DFT results

ordered Mg0.125Zn0.875Se (No. 216), ruthenium atom occupying a zinc lattice site (Ru_Zn), an ordered alloy, on the 4b site with 4 Se neighbours at a mean 2.47 Å
functional: r²SCAN
Bader charge of the Ru atom in charge state +2: 0.59 e
Bader charge of the Ru atom in charge state +1: 0.57 e
Bader charge of the Ru atom in charge state -1: 0.37 e